Relaxed structures from a DFT study of the ligand transfer F* + BCl3 → Cl* + BFCl2, which hands Cl to the added Al atom (originally bonded to 5 F; already with 1 Cl in place of as many F) on α-AlF3(01-12) with one added AlF3 unit

They can include metastable forms and reference structures, such as a clean host or a free molecule. Learned potentials proposed many of the starting structures, and made any amorphous part.

A slab (Al49BCl4F146), relaxed in r2SCAN+rVV10 with the first 56 atoms held:
200
Lattice="13.872 0 0 0.5614 13.8607 0 0 0 27.5" pbc="T T F"
F 6.68 0.451 6
F 13.616 0.451 6.001
F 3.353 3.916 6
F 10.285 3.914 6.001
F 6.958 7.379 6.001
F 13.898 7.383 6
F 3.633 10.847 6
F 10.57 10.849 6
F 1.965 0.369 7.363
F 8.901 0.369 7.363
F 3.991 1.794 7.396
F 10.927 1.794 7.397
F 5.574 3.834 7.363
F 12.509 3.834 7.362
F 0.663 5.26 7.395
F 7.6 5.259 7.396
F 2.246 7.3 7.363
F 9.181 7.299 7.362
F 4.272 8.725 7.396
F 11.207 8.725 7.395
F 5.854 10.765 7.363
F 12.791 10.765 7.363
F 0.944 12.19 7.396
F 7.88 12.19 7.396
Al 0.153 0.141 7.579
Al 7.089 0.141 7.579
Al 3.762 3.606 7.579
Al 10.697 3.606 7.58
Al 0.434 7.072 7.579
Al 7.37 7.071 7.579
Al 4.042 10.536 7.579
Al 10.978 10.537 7.579
Al 3.605 0.18 7.966
Al 10.541 0.18 7.967
Al 0.277 3.646 7.966
Al 7.214 3.645 7.967
Al 3.886 7.111 7.966
Al 10.822 7.111 7.965
Al 0.559 10.576 7.966
Al 7.494 10.576 7.966
F 6.93 1.913 8.076
F 13.866 1.913 8.076
F 2.002 3.298 8.083
F 8.938 3.297 8.086
F 3.603 5.378 8.076
F 10.539 5.378 8.075
F 5.611 6.763 8.085
F 12.546 6.763 8.082
F 7.211 8.843 8.075
F 14.147 8.843 8.077
F 2.283 10.227 8.084
F 9.219 10.228 8.083
F 3.883 12.308 8.076
F 10.819 12.308 8.077
F 5.891 13.693 8.084
F 12.827 13.693 8.084
F 11.032 3.355 9.428
F 0.81 6.848 9.404
F 7.744 6.799 9.424
F 11.356 10.275 9.426
F 8.045 13.731 9.423
F 4.09 3.343 9.451
F 4.4 10.269 9.457
F 1.078 13.787 9.462
F 3.294 0.606 9.604
F 10.249 0.604 9.624
F 13.882 4.01 9.611
F 6.956 4.063 9.626
F 3.562 7.528 9.612
F 10.493 7.539 9.611
F 7.172 11.009 9.607
F 14.139 10.95 9.63
F 5.479 0.582 10.845
F 12.403 0.621 10.937
F 7.651 2.005 10.913
F 4.263 5.458 10.865
F 11.193 5.496 10.898
F 5.724 7.511 10.862
F 12.647 7.594 10.884
F 7.88 8.939 10.878
F 9.345 11.005 10.862
F 4.567 12.375 10.88
F 11.503 12.417 10.896
F 9.071 4.091 10.991
F 0.946 8.936 10.971
F 2.415 10.973 10.97
Al 7.224 0.271 11.14
F 0.681 2.024 11.104
F 2.118 4.055 11.078
Al 0.529 7.216 11.128
Al 7.465 7.196 11.139
Al 11.096 10.682 11.143
Al 0.28 0.254 11.226
Al 3.902 3.72 11.206
Al 10.809 3.745 11.16
Al 4.165 10.647 11.218
Al 3.756 0.251 11.305
Al 4.005 7.18 11.34
Al 10.937 7.231 11.344
Al 7.633 10.671 11.317
Al 10.691 0.29 11.368
Al 7.354 3.733 11.386
Al 0.366 3.779 11.35
F 13.932 5.543 11.421
Al 0.691 10.666 11.392
F 12.503 3.371 11.509
F 3.51 2.004 11.627
F 10.399 2.048 11.636
F 5.633 3.347 11.55
F 7.079 5.5 11.631
F 2.243 6.852 11.588
F 9.182 6.892 11.613
F 3.773 8.937 11.628
F 10.668 8.993 11.613
F 5.905 10.325 11.623
F 12.796 10.339 11.63
F 7.394 12.428 11.625
F 14.291 12.403 11.578
F 2.578 13.77 11.588
F 9.497 13.797 11.617
F 6.904 0.712 12.891
F 3.844 4.183 12.933
F 10.692 4.212 12.944
F 14.074 7.484 12.92
F 7.137 7.668 12.881
F 10.771 11.156 12.893
F 13.869 0.488 12.977
F 4.412 6.888 13.044
F 8.076 10.396 13.043
F 3.937 11.062 12.984
F 4.788 13.772 12.982
F 11.07 0.009 13.09
F 7.681 3.473 13.131
F 0.361 3.945 13.111
F 11.3 6.974 13.067
F 1.032 10.421 13.126
F 2.178 0.657 14.226
F 4.315 2.051 14.291
F 2.325 7.478 14.288
F 9.051 0.623 14.387
F 11.229 2.172 14.396
F 9.258 7.595 14.395
F 4.529 8.998 14.359
F 11.419 9.106 14.404
F 6.068 11.05 14.393
Al 7.317 0.428 14.544
F 2.21 3.431 14.467
F 7.832 5.599 14.467
Al 7.52 7.324 14.531
Al 11.191 10.844 14.543
F 12.927 11.037 14.493
F 8.143 12.525 14.549
Al 10.916 3.89 14.634
Al 0.608 7.317 14.596
F 1.262 12.514 14.61
Al 3.895 0.349 14.707
Al 0.434 0.4 14.733
F 13.911 2.137 14.669
Al 3.965 3.784 14.694
F 5.721 4.048 14.659
Al 4.307 10.736 14.729
Al 7.777 10.749 14.799
Al 10.839 0.422 14.913
Al 0.526 3.807 14.899
Al 4.085 7.275 14.854
Al 11.016 7.365 14.893
Al 7.48 3.851 15.008
F 0.862 5.592 15.029
Al 0.836 10.779 14.988
F 5.662 0.092 15.08
F 9.288 3.527 15.111
F 12.614 4.134 15.144
F 3.742 5.499 15.075
F 10.681 5.577 15.099
F 5.905 7.01 15.129
F 12.805 7.046 15.091
F 7.422 9.003 15.129
F 2.608 10.433 15.114
F 9.535 10.511 15.137
F 4.12 12.497 15.079
F 12.597 0.091 15.171
F 7.201 2.033 15.214
F 0.511 8.954 15.157
F 11.038 12.477 15.159
F 1.062 0.832 16.404
F 3.488 0.859 16.365
F 3.576 3.27 16.404
F 3.67 7.672 16.418
F 10.466 0.891 16.468
F 10.72 7.791 16.474
F 7.483 11.107 16.539
F 1.036 3.374 16.572
F 7.351 4.265 16.611
F 0.507 11.07 16.591
Al 2.295 2.076 17.009
Cl 4.884 10.325 16.997
B 6.487 11.183 17.691
Cl 6.212 12.916 18.026
Cl 7.115 10.172 19.004
Cl 2.358 2.015 19.072

A slab (Al49BCl4F146), relaxed in r2SCAN+rVV10 with the first 56 atoms held:
200
Lattice="13.872 0 0 0.5614 13.8607 0 0 0 27.5" pbc="T T F"
F 6.68 0.451 6
F 13.616 0.451 6.001
F 3.353 3.916 6
F 10.285 3.914 6.001
F 6.958 7.379 6.001
F 13.898 7.383 6
F 3.633 10.847 6
F 10.57 10.849 6
F 1.965 0.369 7.363
F 8.901 0.369 7.363
F 3.991 1.794 7.396
F 10.927 1.794 7.397
F 5.574 3.834 7.363
F 12.509 3.834 7.362
F 0.663 5.26 7.395
F 7.6 5.259 7.396
F 2.246 7.3 7.363
F 9.181 7.299 7.362
F 4.272 8.725 7.396
F 11.207 8.725 7.395
F 5.854 10.765 7.363
F 12.791 10.765 7.363
F 0.944 12.19 7.396
F 7.88 12.19 7.396
Al 0.153 0.141 7.579
Al 7.089 0.141 7.579
Al 3.762 3.606 7.579
Al 10.697 3.606 7.58
Al 0.434 7.072 7.579
Al 7.37 7.071 7.579
Al 4.042 10.536 7.579
Al 10.978 10.537 7.579
Al 3.605 0.18 7.966
Al 10.541 0.18 7.967
Al 0.277 3.646 7.966
Al 7.214 3.645 7.967
Al 3.886 7.111 7.966
Al 10.822 7.111 7.965
Al 0.559 10.576 7.966
Al 7.494 10.576 7.966
F 6.93 1.913 8.076
F 13.866 1.913 8.076
F 2.002 3.298 8.083
F 8.938 3.297 8.086
F 3.603 5.378 8.076
F 10.539 5.378 8.075
F 5.611 6.763 8.085
F 12.546 6.763 8.082
F 7.211 8.843 8.075
F 14.147 8.843 8.077
F 2.283 10.227 8.084
F 9.219 10.228 8.083
F 3.883 12.308 8.076
F 10.819 12.308 8.077
F 5.891 13.693 8.084
F 12.827 13.693 8.084
F 11.033 3.356 9.429
F 0.808 6.848 9.405
F 7.743 6.799 9.424
F 11.357 10.276 9.426
F 8.046 13.731 9.423
F 4.09 3.343 9.452
F 4.4 10.268 9.455
F 1.079 13.786 9.462
F 3.294 0.605 9.605
F 10.249 0.604 9.624
F 13.883 4.012 9.611
F 6.956 4.063 9.626
F 3.562 7.525 9.612
F 10.494 7.539 9.612
F 7.168 11.013 9.604
F 14.136 10.952 9.629
F 5.48 0.583 10.841
F 12.404 0.62 10.939
F 7.652 2.006 10.915
F 4.264 5.457 10.868
F 11.194 5.497 10.901
F 5.724 7.511 10.864
F 12.646 7.594 10.888
F 7.878 8.939 10.871
F 9.344 11.007 10.855
F 4.567 12.375 10.882
F 11.501 12.418 10.898
F 9.072 4.092 10.991
F 0.943 8.936 10.97
F 2.412 10.972 10.963
Al 7.223 0.272 11.139
F 0.683 2.024 11.099
F 2.12 4.054 11.079
Al 0.529 7.215 11.13
Al 7.465 7.197 11.139
Al 11.094 10.683 11.142
Al 0.282 0.255 11.226
Al 3.903 3.719 11.206
Al 10.811 3.746 11.16
Al 4.163 10.646 11.214
Al 3.759 0.25 11.306
Al 4.005 7.178 11.342
Al 10.935 7.232 11.347
Al 7.631 10.672 11.308
Al 10.69 0.29 11.369
Al 7.355 3.734 11.386
Al 0.368 3.778 11.35
F 13.932 5.543 11.424
Al 0.689 10.666 11.39
F 5.635 3.346 11.55
F 12.504 3.371 11.509
F 3.511 2.003 11.629
F 10.4 2.049 11.636
F 7.079 5.5 11.63
F 2.243 6.851 11.589
F 9.181 6.893 11.613
F 3.772 8.935 11.625
F 10.666 8.995 11.613
F 5.903 10.325 11.618
F 12.794 10.341 11.629
F 7.393 12.429 11.623
F 14.292 12.404 11.579
F 2.581 13.77 11.592
F 9.495 13.8 11.621
F 6.893 0.717 12.893
F 3.847 4.178 12.934
F 10.694 4.21 12.945
F 14.075 7.485 12.922
F 7.14 7.667 12.883
F 10.768 11.155 12.894
F 13.873 0.493 12.976
F 4.41 6.888 13.047
F 8.083 10.393 13.027
F 3.926 11.057 12.976
F 4.803 13.779 12.985
F 11.067 0.011 13.093
F 7.683 3.477 13.131
F 0.367 3.94 13.111
F 11.293 6.98 13.072
F 1.028 10.42 13.123
F 2.185 0.665 14.228
F 4.331 2.046 14.301
F 2.325 7.48 14.292
F 9.05 0.627 14.398
F 11.229 2.172 14.4
F 9.254 7.603 14.414
F 4.527 8.995 14.362
F 11.411 9.108 14.417
F 6.057 11.05 14.357
Al 7.315 0.432 14.541
F 2.215 3.426 14.469
F 7.831 5.605 14.464
Al 7.516 7.332 14.538
Al 11.186 10.845 14.545
F 12.923 11.036 14.494
F 8.142 12.529 14.504
Al 10.918 3.89 14.635
Al 0.608 7.318 14.599
F 1.265 12.515 14.599
Al 3.902 0.348 14.711
Al 0.439 0.4 14.731
F 13.912 2.136 14.674
Al 3.969 3.782 14.695
F 5.723 4.054 14.66
Al 4.305 10.734 14.718
Al 7.769 10.759 14.77
Al 10.843 0.422 14.915
Al 0.53 3.805 14.901
Al 4.084 7.274 14.861
Al 11.014 7.365 14.901
Al 7.481 3.859 15.007
F 0.863 5.591 15.028
Al 0.835 10.781 14.984
F 5.673 0.078 15.128
F 9.288 3.528 15.112
F 12.617 4.134 15.143
F 3.741 5.496 15.076
F 10.681 5.576 15.1
F 5.904 7.013 15.136
F 12.805 7.046 15.091
F 7.406 9.022 15.103
F 2.606 10.434 15.106
F 9.523 10.521 15.136
F 4.115 12.499 15.056
F 12.601 0.088 15.168
F 7.196 2.039 15.209
F 0.509 8.956 15.159
F 11.036 12.478 15.16
F 1.07 0.827 16.403
F 3.499 0.845 16.375
F 3.581 3.26 16.405
F 3.667 7.66 16.425
F 10.477 0.884 16.474
F 10.728 7.78 16.487
F 7.417 11.196 16.484
F 1.042 3.37 16.573
F 7.354 4.279 16.609
F 0.511 11.084 16.586
Al 2.3 2.069 17.011
Cl 4.818 10.406 17.004
B 6.613 10.783 17.703
Cl 7.309 9.271 18.335
Cl 6.54 12.203 18.767
Cl 2.355 2.011 19.074
